Relaxed structures from a DFT study of randomly placed Ir atoms on Ta sites in Ta (Im-3m); 3.0 per 100 lattice sites

They can include metastable forms, forms that only their symmetry keeps from distorting, and reference structures, such as a clean host or a free molecule. Many lattices were held, and may come from another functional. Learned potentials proposed many of the starting structures, and made any amorphous part.

A periodic cell (6 Ir and 194 Ta atoms), relaxed in PBEsol with the lattice free:
200
Lattice="-3.2586 -6.5217 -13.0482 3.2503 -13.0551 6.532 -14.6934 -1.6445 4.9074" pbc="T T T"
Ta -4.877 -8.159 -11.422
Ta -6.531 -9.783 -9.784
Ta -3.258 -9.792 -9.789
Ta -6.533 -6.528 -9.787
Ta -3.253 -6.52 -9.788
Ta -8.185 -11.413 -8.176
Ta -11.457 -8.196 -8.175
Ta -8.193 -8.17 -8.165
Ta -4.895 -4.895 -8.154
Ta -1.633 -14.684 -8.148
Ta -4.914 -11.419 -8.146
Ta -1.633 -11.421 -8.132
Ta -14.668 -8.187 -8.149
Ta -4.904 -8.165 -8.148
Ta -6.551 -16.314 -6.516
Ta -3.282 -16.315 -6.52
Ta -13.058 -13.057 -6.517
Ta -3.284 -13.052 -6.515
Ta -9.788 -13.036 -6.507
Ta -6.561 -13.033 -6.509
Ta -16.309 -9.809 -6.523
Ta -13.052 -9.818 -6.489
Ta -9.807 -9.808 -6.521
Ta -6.568 -9.808 -6.51
Ta -3.273 -9.788 -6.513
Ta -13.047 -6.568 -6.537
Ta -9.812 -6.541 -6.532
Ta -6.547 -6.539 -6.519
Ta -3.264 -6.528 -6.519
Ta -4.923 -17.955 -4.884
Ta -8.174 -17.943 -4.858
Ta -1.639 -17.945 -4.892
Ta -14.689 -14.693 -4.879
Ta -11.411 -14.686 -4.875
Ta -8.173 -14.685 -4.881
Ta -4.923 -14.674 -4.883
Ta -1.653 -14.683 -4.886
Ta -14.701 -11.44 -4.878
Ta -11.443 -11.428 -4.881
Ir -8.176 -11.42 -4.887
Ta -4.897 -11.419 -4.899
Ta -1.626 -11.423 -4.884
Ta -14.677 -8.166 -4.891
Ta -11.426 -8.174 -4.887
Ta -4.917 -8.169 -4.888
Ta -1.628 -8.153 -4.877
Ta -8.179 -8.147 -4.889
Ta -8.179 -4.898 -4.899
Ta -4.906 -4.899 -4.884
Ta -1.617 -4.889 -4.878
Ta -9.771 -19.619 -3.265
Ta -6.556 -19.595 -3.262
Ta -9.786 -16.311 -3.268
Ta 0.003 -16.314 -3.26
Ta 0.003 -13.062 -3.254
Ta -9.783 -13.041 -3.26
Ta -6.559 -13.032 -3.263
Ta -9.785 -9.806 -3.265
Ta -6.558 -9.808 -3.265
Ta -3.282 -9.793 -3.253
Ta -16.304 -6.531 -3.254
Ta -13.044 -6.52 -3.269
Ta -9.803 -6.528 -3.256
Ta -6.552 -6.536 -3.255
Ta -6.545 -3.252 -3.264
Ta -3.266 -3.269 -3.258
Ta -13.041 -16.332 -3.239
Ta -6.554 -16.315 -3.25
Ta -3.285 -16.315 -3.248
Ta -13.046 -13.064 -3.241
Ta -3.289 -13.047 -3.249
Ta -16.318 -9.798 -3.24
Ta -13.047 -9.801 -3.233
Ta -3.269 -6.529 -3.249
Ta -14.681 -17.96 -1.609
Ta -11.397 -17.951 -1.607
Ta -8.188 -17.958 -1.623
Ta -4.928 -17.955 -1.624
Ta -14.679 -14.699 -1.605
Ta -11.402 -14.705 -1.604
Ta -8.181 -14.693 -1.615
Ta -4.926 -14.677 -1.619
Ta -1.647 -14.681 -1.622
Ta -14.684 -11.432 -1.604
Ta -11.412 -11.433 -1.611
Ta -8.165 -11.424 -1.595
Ta -4.923 -11.421 -1.646
Ta -1.649 -11.422 -1.618
Ta -14.68 -8.157 -1.608
Ta -11.417 -8.156 -1.609
Ta -8.169 -8.165 -1.617
Ta -4.918 -8.171 -1.616
Ta -1.638 -8.157 -1.621
Ta -14.669 -4.903 -1.611
Ta -11.415 -4.889 -1.606
Ta -8.173 -4.878 -1.603
Ta -4.928 -4.893 -1.623
Ta -1.651 -4.895 -1.623
Ta -1.637 -1.64 -1.63
Ta -13.046 -19.586 0.015
Ta -13.064 -16.332 0.016
Ir -9.791 -16.327 0.008
Ta -6.531 -16.317 0.004
Ta -3.274 -16.315 0.006
Ta -0.007 -16.316 0.011
Ta -13.05 -13.075 0.024
Ta -0.01 -13.055 0.012
Ta -9.788 -13.047 0.014
Ta -6.538 -13.043 0.015
Ta -3.298 -13.033 0.019
Ta -13.053 -9.785 0.028
Ta -9.793 -9.784 0.021
Ta -6.531 -9.808 0.024
Ta -3.296 -9.805 0.022
Ta -0.009 -9.789 0.004
Ta -13.049 -6.528 0.007
Ta -9.803 -6.509 0.041
Ta -6.552 -6.519 0.019
Ta -3.278 -6.529 0.004
Ta 0.014 -6.51 -0.01
Ta -3.272 -3.261 0
Ta 0.022 -3.283 -0.01
Ta -9.767 -3.243 0.043
Ta -6.554 -3.244 0.013
Ta -11.405 -17.943 1.627
Ta -8.182 -17.94 1.618
Ta -11.403 -14.717 1.634
Ta -8.175 -14.699 1.625
Ta -4.919 -14.701 1.618
Ta -1.655 -14.677 1.638
Ir -4.915 -11.423 1.635
Ta -1.634 -11.42 1.636
Ta -1.652 -8.159 1.63
Ta -4.916 -8.138 1.635
Ta -4.927 -4.866 1.623
Ta -1.634 -4.896 1.627
Ir -8.13 -1.604 1.608
Ta -4.889 -1.637 1.633
Ta 1.632 -14.69 1.65
Ta -14.687 -11.429 1.662
Ta -11.437 -11.436 1.651
Ta -8.186 -11.437 1.652
Ta -14.675 -8.151 1.671
Ta -8.172 -8.166 1.655
Ta -11.44 -8.148 1.669
Ta -14.668 -4.923 1.671
Ta -11.431 -4.914 1.689
Ta -8.206 -4.868 1.677
Ta -6.575 -3.24 3.242
Ta -13.048 -16.33 3.28
Ta -9.784 -16.328 3.299
Ta -6.547 -16.312 3.259
Ta -13.056 -13.087 3.284
Ta -9.788 -13.074 3.277
Ta -6.524 -13.049 3.259
Ta -3.302 -13.038 3.252
Ta -0.023 -13.049 3.267
Ta -13.063 -9.819 3.28
Ta -9.798 -9.81 3.282
Ta -6.527 -9.81 3.26
Ta -3.298 -9.805 3.25
Ta -0.019 -9.79 3.261
Ir -13.056 -6.536 3.283
Ta -9.79 -6.549 3.281
Ta -6.543 -6.512 3.274
Ta -3.288 -6.526 3.266
Ta -0.009 -6.532 3.261
Ta -13.062 -3.268 3.279
Ir -9.834 -3.318 3.314
Ta -11.412 -14.707 4.916
Ta -8.145 -14.698 4.926
Ta -4.918 -14.682 4.88
Ta -1.664 -14.681 4.902
Ta -11.425 -11.438 4.911
Ta -8.153 -11.439 4.905
Ta -4.911 -11.431 4.917
Ta -1.668 -11.427 4.9
Ta 1.624 -11.424 4.898
Ta -11.446 -8.155 4.896
Ta -8.17 -8.16 4.901
Ta -4.912 -8.157 4.896
Ta -1.659 -8.161 4.896
Ta -11.425 -4.91 4.878
Ta -8.185 -4.901 4.9
Ta -14.675 -1.654 4.9
Ta -6.521 -13.072 6.548
Ta -3.307 -13.074 6.547
Ta -0.021 -13.058 6.532
Ta -13.06 -9.801 6.536
Ta -9.79 -9.801 6.538
Ta -6.531 -9.796 6.52
Ta -9.772 -16.334 6.589
Ta -13.047 -13.071 6.55
Ta -9.778 -13.079 6.556
Ta -13.059 -6.54 6.556
Ta -11.425 -14.712 8.193
Ta -8.129 -14.735 8.216
Ta -11.418 -11.438 8.172
Ta -8.142 -11.447 8.179
Ta -9.771 -13.071 9.807

A periodic cell (6 Ir and 194 Ta atoms), relaxed in PBEsol with the lattice free:
200
Lattice="0.0015 -6.5215 -13.0672 -13.0575 -6.5196 3.2673 -6.5369 13.0539 -6.5381" pbc="T T T"
Ta -8.147 4.923 -17.955
Ta -3.287 -0.01 -16.325
Ta -6.529 3.242 -16.342
Ta -13.062 3.274 -16.333
Ta -9.787 3.277 -16.34
Ir -6.534 6.529 -16.342
Ta -17.968 -1.617 -14.692
Ta -14.696 -1.637 -14.704
Ta -11.442 -1.633 -14.701
Ta -8.181 -1.636 -14.703
Ir -4.907 -1.631 -14.706
Ta -17.98 1.621 -14.693
Ta -14.697 1.627 -14.696
Ta -11.417 1.632 -14.704
Ta -8.148 1.627 -14.72
Ta -4.907 1.651 -14.71
Ta -11.422 4.9 -14.703
Ta -8.148 4.91 -14.722
Ta -4.92 4.924 -14.722
Ta -13.064 -6.504 -13.067
Ta -9.797 -6.493 -13.061
Ta -6.536 -6.496 -13.065
Ta -3.263 -6.509 -13.066
Ta -16.334 -3.256 -13.068
Ta -13.063 -3.256 -13.058
Ta -9.793 -3.248 -13.069
Ta -6.525 -3.239 -13.074
Ta -3.281 -3.242 -13.085
Ta -16.309 0.003 -13.07
Ta -13.038 -0.002 -13.058
Ta -9.785 -0.008 -13.06
Ta -6.519 -0.015 -13.087
Ta -3.289 -0.012 -13.085
Ta -16.334 3.257 -13.074
Ta -13.048 3.263 -13.062
Ta -9.78 3.261 -13.075
Ta -6.53 3.264 -13.077
Ta -9.789 6.523 -13.075
Ta -6.534 9.776 -13.082
Ta -6.538 6.526 -13.048
Ta -17.972 1.62 -11.452
Ta -8.156 1.628 -11.458
Ta -14.681 -8.142 -11.435
Ta -11.416 -8.135 -11.431
Ta -8.169 -8.141 -11.431
Ta -4.89 -8.138 -11.434
Ta -14.7 -4.886 -11.422
Ta -11.417 -4.865 -11.416
Ta -8.177 -4.86 -11.421
Ta -4.899 -4.873 -11.437
Ta -1.62 -4.901 -11.428
Ta -14.692 -1.62 -11.429
Ta -11.409 -1.637 -11.41
Ta -8.163 -1.632 -11.42
Ta -4.908 -1.625 -11.419
Ta -1.637 -1.63 -11.444
Ta -14.688 1.629 -11.439
Ta -11.395 1.629 -11.408
Ta -4.906 1.626 -11.439
Ta -14.688 4.888 -11.433
Ta -11.418 4.888 -11.419
Ta -8.165 4.877 -11.419
Ta -4.906 4.898 -11.43
Ta -8.167 8.147 -11.432
Ta -13.063 -9.783 -9.799
Ta -9.796 -9.797 -9.791
Ta -13.058 -6.505 -9.798
Ta -9.791 -6.528 -9.8
Ta -6.548 -6.506 -9.802
Ta -3.277 -6.514 -9.801
Ta -6.514 -3.25 -9.806
Ta -3.247 -3.264 -9.806
Ta -16.346 -3.249 -9.806
Ta -13.073 -3.243 -9.796
Ir -9.794 -3.241 -9.802
Ta -16.332 0.012 -9.8
Ta -13.035 0.01 -9.787
Ta -9.768 0.031 -9.789
Ta -6.552 0.018 -9.793
Ta -3.268 0 -9.812
Ta -9.759 3.238 -9.767
Ta -6.538 3.248 -9.797
Ta -16.331 3.255 -9.803
Ta -13.037 3.254 -9.774
Ta -13.06 6.521 -9.796
Ta -9.799 6.499 -9.777
Ta -6.542 6.51 -9.779
Ta -6.532 9.784 -9.796
Ta -11.426 -8.149 -8.17
Ta -8.164 -8.148 -8.164
Ta -14.694 -4.876 -8.178
Ta -11.408 -4.859 -8.186
Ta -8.176 -4.878 -8.184
Ta -4.895 -4.887 -8.171
Ta -1.614 -4.913 -8.183
Ta -14.686 -1.608 -8.163
Ta -11.394 -1.61 -8.175
Ta -8.18 -1.649 -8.187
Ta -4.911 -1.621 -8.163
Ta -1.627 -1.632 -8.175
Ta -17.961 1.628 -8.158
Ta -14.696 1.634 -8.178
Ir -8.125 1.593 -8.21
Ta -4.879 1.636 -8.172
Ta -17.957 4.891 -8.172
Ta -14.694 4.878 -8.159
Ta -4.911 4.883 -8.177
Ta -4.926 8.146 -8.16
Ta -11.431 8.16 -8.17
Ta -8.186 8.161 -8.156
Ta -11.393 1.662 -8.13
Ta -11.424 4.883 -8.145
Ta -8.196 4.862 -8.132
Ta -9.77 0.043 -6.574
Ta -6.54 0.02 -6.556
Ta -6.563 3.239 -6.571
Ta -13.062 -9.767 -6.537
Ta -13.05 -6.5 -6.546
Ta -9.795 -6.511 -6.54
Ta -6.528 -6.525 -6.537
Ta -3.258 -3.269 -6.539
Ta -16.323 -3.247 -6.541
Ta -13.046 -3.237 -6.544
Ta -9.791 -3.248 -6.53
Ta -6.542 -3.25 -6.546
Ta -16.315 0.018 -6.517
Ta -13.057 0.042 -6.529
Ta -3.271 0.007 -6.539
Ta -16.327 3.246 -6.515
Ta -13.094 3.246 -6.517
Ir -9.837 3.305 -6.498
Ta -3.263 3.274 -6.539
Ta -16.329 6.519 -6.534
Ta -13.06 6.511 -6.531
Ta -9.802 6.547 -6.531
Ta -6.546 6.5 -6.533
Ta -9.798 9.809 -6.527
Ta -6.533 9.794 -6.528
Ta -11.422 -8.16 -4.905
Ta -14.675 -4.889 -4.907
Ta -11.424 -4.874 -4.911
Ta -8.161 -4.887 -4.906
Ta -4.899 -4.899 -4.901
Ta -14.686 -1.629 -4.908
Ta -11.425 -1.591 -4.921
Ta -8.175 -1.591 -4.931
Ta -4.904 -1.619 -4.911
Ta -1.636 -1.632 -4.904
Ir -14.694 1.635 -4.899
Ta -1.642 1.648 -4.904
Ta -11.412 1.656 -4.915
Ta -8.184 1.673 -4.938
Ta -4.923 1.653 -4.917
Ta -17.961 4.89 -4.896
Ta -14.7 4.906 -4.899
Ta -11.419 4.87 -4.917
Ta -8.176 4.884 -4.908
Ta -4.913 4.888 -4.928
Ta -4.899 8.145 -4.904
Ta -14.697 8.168 -4.902
Ta -11.431 8.159 -4.9
Ta -8.159 8.153 -4.897
Ta -13.053 -6.52 -3.271
Ta -9.786 -6.526 -3.267
Ta -6.537 -3.253 -3.276
Ta -3.269 -3.258 -3.269
Ta -13.054 -3.231 -3.276
Ta -9.797 -3.238 -3.267
Ta -16.323 0.014 -3.279
Ta -13.077 0.029 -3.287
Ta -9.8 0.039 -3.296
Ta -6.542 0.027 -3.285
Ta -3.276 0.019 -3.271
Ta -16.318 3.247 -3.277
Ta -13.082 3.25 -3.29
Ta -9.801 3.269 -3.263
Ta -6.537 3.281 -3.274
Ta -3.292 3.285 -3.261
Ta -16.336 6.52 -3.266
Ta -13.058 6.513 -3.274
Ta -9.793 6.513 -3.274
Ta -6.52 6.496 -3.26
Ta -11.422 -4.881 -1.634
Ta -8.161 -4.89 -1.631
Ta -14.702 -1.607 -1.638
Ta -11.433 -1.604 -1.641
Ta -8.163 -1.604 -1.643
Ta -4.907 -1.626 -1.638
Ta -1.631 -1.626 -1.63
Ta -14.707 1.632 -1.615
Ta -11.438 1.648 -1.643
Ta -4.908 1.627 -1.64
Ta -1.647 1.647 -1.635
Ta -8.168 1.657 -1.63
Ta -13.062 -6.515 -0.013
Ta -6.53 -3.252 0
Ta -13.068 -3.247 0
Ta -9.793 -3.246 -0.004
Ta -11.429 -4.891 1.636
Ta -13.058 -6.518 3.251

A periodic cell (6 Ir and 194 Ta atoms), relaxed in PBEsol with the lattice free:
200
Lattice="0.0025 -6.514 13.0399 -0.0022 -13.0505 -6.531 16.3276 0.001 0.0035" pbc="T T T"
Ta 8.144 -11.466 -4.872
Ta 1.648 -11.423 -4.894
Ta 4.899 -11.407 -4.893
Ta 11.406 -11.442 -4.887
Ta 14.685 -11.419 -4.892
Ta 0.006 -13.056 -3.277
Ta 3.292 -13.078 -3.29
Ta 6.519 -13.087 -3.273
Ta 13.029 -13.071 -3.268
Ta 0.003 -9.78 -3.27
Ta 3.27 -9.801 -3.269
Ta 6.516 -9.777 -3.272
Ta 9.775 -9.785 -3.267
Ta 13.04 -9.783 -3.265
Ir 3.279 -6.518 -3.259
Ta 16.318 -6.519 -3.258
Ta 9.746 -13.094 -3.239
Ta 1.638 -14.686 -1.655
Ta 11.383 -14.715 -1.674
Ta 1.642 -11.414 -1.653
Ta 4.903 -11.422 -1.655
Ta 1.653 -8.135 -1.651
Ta 4.885 -8.127 -1.651
Ta 8.147 -8.107 -1.663
Ta 4.913 -4.885 -1.655
Ta 8.183 -4.855 -1.658
Ta 4.898 -14.687 -1.644
Ta 14.693 -14.685 -1.649
Ir 8.12 -14.648 -1.613
Ta 8.152 -11.397 -1.65
Ta 11.394 -11.442 -1.649
Ta 14.684 -11.423 -1.643
Ta 11.409 -8.13 -1.645
Ta 14.693 -8.147 -1.641
Ta 1.667 -4.905 -1.645
Ta 11.411 -4.867 -1.637
Ta 14.697 -4.888 -1.632
Ta 6.545 -16.293 -0.028
Ta 9.757 -16.278 -0.046
Ta 3.276 -13.054 -0.024
Ta 6.546 -13.068 -0.044
Ta 9.767 -13.06 -0.028
Ta 13.039 -13.057 -0.02
Ta 16.324 -13.047 -0.015
Ta 0.002 -9.783 -0.014
Ta 3.27 -9.778 -0.022
Ta 6.528 -9.772 -0.024
Ta 9.784 -9.775 -0.028
Ta 13.05 -9.781 -0.016
Ta 0.012 -6.521 -0.016
Ta 3.287 -6.505 0.009
Ta 6.533 -6.495 -0.019
Ta 9.788 -6.489 -0.02
Ta 13.049 -6.51 -0.006
Ta 0.021 -3.262 -0.006
Ta 3.308 -3.254 0.006
Ta 9.784 -3.259 0.005
Ta 13.047 -3.263 -0.001
Ta 6.549 -3.248 0.017
Ta 0.012 -0.005 0.005
Ta 3.297 -0.025 0.019
Ta 6.522 -0.03 0.026
Ta 9.776 -0.035 0.027
Ta 13.047 -0.012 0.004
Ta 1.637 -14.677 1.616
Ta 4.907 -14.676 1.626
Ta 8.159 -14.677 1.639
Ta 11.401 -14.677 1.601
Ta 14.682 -14.679 1.615
Ta 1.636 -11.414 1.614
Ta 4.906 -11.415 1.605
Ta 8.156 -11.423 1.594
Ta 11.415 -11.42 1.612
Ta 14.687 -11.416 1.621
Ta 4.91 -8.152 1.614
Ta 14.689 -8.15 1.621
Ta 1.648 -8.147 1.616
Ta 8.167 -8.139 1.613
Ta 11.417 -8.148 1.616
Ta 1.664 -4.887 1.618
Ta 4.924 -4.898 1.621
Ta 8.18 -4.868 1.639
Ta 11.404 -4.873 1.647
Ta 14.699 -4.892 1.625
Ta 11.42 -1.651 1.642
Ta 1.637 -1.638 1.625
Ir 4.927 -1.639 1.635
Ta 14.678 -1.637 1.63
Ta 8.192 -1.67 1.664
Ta 13.049 -16.302 3.25
Ta 3.271 -13.045 3.24
Ta 9.789 -9.803 3.244
Ta 0.026 -3.263 3.248
Ir 9.821 -3.301 3.231
Ta 3.3 -3.247 3.239
Ta -0.001 -16.307 3.256
Ta 3.273 -16.313 3.261
Ta 6.535 -16.304 3.262
Ta 9.786 -16.287 3.266
Ta 6.528 -13.044 3.256
Ta 9.785 -13.044 3.254
Ta 13.05 -13.043 3.256
Ta 16.323 -13.042 3.256
Ta -0.001 -9.78 3.254
Ta 3.274 -9.778 3.253
Ta 6.534 -9.787 3.251
Ta 13.051 -9.785 3.259
Ta 0.008 -6.523 3.252
Ta 3.292 -6.511 3.265
Ta 6.56 -6.493 3.255
Ta 9.791 -6.545 3.263
Ta 13.048 -6.52 3.257
Ta 13.072 -3.265 3.259
Ta 6.556 -3.221 3.27
Ta 4.913 -17.952 4.896
Ta 1.648 -17.938 4.891
Ta 8.159 -17.949 4.898
Ta 11.414 -17.942 4.895
Ta 14.688 -17.936 4.89
Ta 1.64 -14.669 4.895
Ta 4.901 -14.667 4.902
Ta 8.156 -14.668 4.913
Ta 11.415 -14.669 4.898
Ta 14.69 -14.67 4.892
Ta 1.64 -11.415 4.892
Ta 4.904 -11.416 4.899
Ta 8.16 -11.412 4.87
Ta 11.403 -11.411 4.907
Ta 14.684 -11.41 4.898
Ta 1.645 -8.15 4.89
Ta 8.172 -8.17 4.898
Ta 11.413 -8.157 4.897
Ta 14.689 -8.154 4.897
Ta 4.919 -8.146 4.89
Ta 1.651 -4.885 4.881
Ta 4.938 -4.869 4.879
Ta 8.199 -4.868 4.864
Ta 11.414 -4.886 4.874
Ta 14.687 -4.889 4.884
Ta 0.005 -16.298 6.519
Ta 3.275 -16.3 6.53
Ta 6.525 -16.313 6.535
Ta 9.781 -16.309 6.536
Ta 13.05 -16.299 6.525
Ta 0.003 -13.039 6.527
Ta 3.269 -13.036 6.508
Ta 6.543 -13.02 6.549
Ta 9.771 -13.028 6.534
Ta 13.042 -13.029 6.532
Ta 0.005 -9.784 6.525
Ta 3.282 -9.787 6.528
Ta 6.548 -9.791 6.525
Ta 13.033 -9.78 6.544
Ta 0.004 -6.521 6.522
Ta 3.289 -6.518 6.517
Ta 6.557 -6.52 6.518
Ta 9.791 -6.517 6.519
Ta 13.049 -6.52 6.523
Ta 0.004 -3.26 6.515
Ta 3.291 -3.254 6.508
Ta 13.033 -3.258 6.501
Ta 9.762 -9.807 6.551
Ir 8.116 -11.438 8.114
Ta 4.936 -8.169 8.143
Ta 8.17 -4.865 8.138
Ta 11.41 -4.879 8.143
Ta 14.687 -4.885 8.149
Ta 1.653 -14.651 8.166
Ta 8.153 -14.679 8.155
Ta 14.691 -14.661 8.154
Ta 4.887 -14.635 8.163
Ta 11.398 -14.648 8.155
Ta 1.651 -11.422 8.167
Ta 4.881 -11.417 8.17
Ta 11.381 -11.368 8.183
Ta 14.702 -11.404 8.161
Ta 1.65 -8.155 8.159
Ta 8.197 -8.172 8.177
Ta 11.412 -8.148 8.169
Ta 14.689 -8.148 8.16
Ta 1.649 -4.887 8.154
Ta 4.921 -4.889 8.151
Ta 9.765 -12.993 9.747
Ta 6.548 -13.008 9.76
Ta 13.023 -13.012 9.775
Ta 0.03 -9.784 9.786
Ta 3.283 -9.764 9.784
Ta 6.568 -9.804 9.756
Ta 13.076 -9.773 9.782
Ir 9.827 -9.731 9.812
Ta 0.007 -6.517 9.788
Ta 3.293 -6.513 9.788
Ta 6.558 -6.541 9.786
Ta 9.79 -6.491 9.779
Ta 13.048 -6.519 9.786
Ta 1.666 -8.153 11.413
Ta 4.925 -8.161 11.393
Ta 8.178 -8.16 11.409
Ta 11.403 -8.161 11.398
Ta 14.699 -8.146 11.415
